With LDA+SOC, we obtain for neutral Hᵢ in Ga6 Mg1 Zn1 (P4/mmm) (vs. pure elements, 32 atoms/cell) (remark: doubtful: it includes the strain energy of another functional's geometry) a formation enthalpy of 0.4 eV.

With optB88-vdW, we obtain for neutral V_Ba (site 1 of 2) in Ba3 O9 Sn2 Ta1 (P2/m) (vs. pure elements, 30 atoms/cell) (remark: doubtful: it includes the strain energy of another functional's geometry) a formation enthalpy of 4.0 eV.

Calculations on neutral Ag_Ir in Ag2 Ir1 Zn5 (C2/m) (vs. pure elements, 32 atoms/cell) with r²SCAN+SOC (remark: doubtful: it includes the strain energy of another functional's geometry) yield a formation enthalpy of 1.0 eV.

With r2SCAN, we obtain for neutral Sn_Sb in a sheet of Bi1 Sb1 Sn1 Te4 (vs. pure elements, 28 atoms/cell) a formation enthalpy of 0.0 eV.

With vdW-DF-cx, we obtain for a neutral Ir vacancy in SrLaIr (P3m1) (27-atom cell, from the pure elements) (remark: doubtful: it includes the strain energy of another functional's geometry) a formation enthalpy of 0.5 eV.

With r²SCAN+D3(BJ), we obtain for a neutral K vacancy (site 3 of 3) in RbK3Ag2Sb2 (Pm) (32-atom cell, from the pure elements) a formation enthalpy of 2.0 eV.

With GAM, we obtain for neutral V_S in mercury(II) sulfide (HgS) (P4₂/mnm) (Hg-rich limit, 32-atom supercell) a formation enthalpy of 0.8 eV.

Calculations on neutral V_O (3-fold site) in manganese tungsten oxide (MnWO₄) (Cmcm) (vs. pure elements, 36 atoms/cell) with r²SCAN+rVV10 (remark: not the ground state) yield a formation enthalpy of 5.7 eV.